Simulation summary

interface between SiO₂ and Si(001), Si dangling bond (backed by three Si, a model of the Pb1 centre) with added Br near the interface, 0.7 Å into the Si from interface 2
functional: r2SCAN
remark: one site in one model; shallow levels aren't counted; a lower structure may be missing
stable charge across the gap of Si: 0.00 e